Ti5Se4 (I4/m), (120) surface
functional: DFT (r2SCAN)
WF: 3.62 eV

Zn2SiO4 (Pbca), interstitial Al
functional: the study of a defect (r2SCAN, against HSE06's band edges)
defect formation energy at mid-gap under the most favorable growth conditions: 1.17 eV
midgap interstitial formation energy E_form relative to the elemental phase: -2.43 eV

wolframite InTaO4 (010) (P2/c, no. 13)
functional: band alignment (HSE06, as a correction to r2SCAN)
HSE06 electron injection barrier from cubic SiC: 1.66 eV
HSE06 hole injection barrier from cubic SiC: 1.42 eV
minimum band offset relative to cubic SiC at the most stable surface (HSE06): 1.42 eV

galena (PbS) (Fm-3m, no. 225)
functional: hybrid DFT (HSE06)
theoretical energy band gap: 0.88 eV
measured: band gap 0.41 eV (bulk)

HfTi4N4 (I4/m), (001) surface
functional: RPBE
remark: on (001), nearest to Ti
RPBE energy barrier for dissociative chemisorption of N2(g): 0.13 eV

Ti3WMo2B4 (Amm2)
functional: DFT (r2SCAN)
mass density: 8.27 g cm⁻³
energy relative to competing phases: 37 meV per atom
cohesive energy: 6.50 eV per atom
total density of states (TDOS) at EF: 0.34 per eV per atom

CdZnS2 (P-4m2, no. 115)
functional: hybrid DFT (HSE06)
magnetization M: 0.00 μB/atom

Zn3Ni36VO40 (P-1, no. 2)
functional: hybrid DFT (HSE06)
remark: the magnetic order is undecided
magnetization M: 0.06 μB/atom